formula  space group  system  theory  result
Li$_4$AgCuSb$_2$  R3m, #160  (11$\bar{2}$0)-oriented surface, 11.5 Å film  PBE0+D3(BJ)-ATM  E$_{vac}$ − E$_{VBM}$ 4.11 eV
Y$_2$BiO$_2$  I4/mmm, #139  N-on-O substitution (N$_\text{O}$), under -0.75% of biaxial strain in the (001) plane (on the ordered crystal's own axes), 1 in 10  r2SCAN  density of states N(E) averaged over approximately E$_F$ ± 0.4 eV 0.126 states/eV per atom
Sr$_2$CaMgC$_4$O$_{12}$  Pm, #6  -  PBE  G$_{VRH}$ 26.69 GPa; isotropic Young's modulus in the Voigt–Reuss–Hill (VRH) scheme 70.85 GPa; frequency of the highest optical mode at Γ in the computed cell 1550 cm^-1; energy relative to the composition-weighted average of SrCaC$_2$O$_6$ and SrMgC$_2$O$_6$ in their Pmc21 forms -6.437 meV atom⁻¹; Poisson's ratio (Voigt–Reuss–Hill average) 0.328; longitudinal sound velocity v$_l$ (polycrystalline) 5.634 km/s
ZnCdIn$_4$O$_8$  F$\bar{4}$3m, #216  neutral In-site vacancy (V$_\text{In}$), 28-atom cell  PBEsol  mean radial displacement of the defect's first coordination shell (positive outward) 0.204 Å; largest host-atom relaxation distance 0.261 Å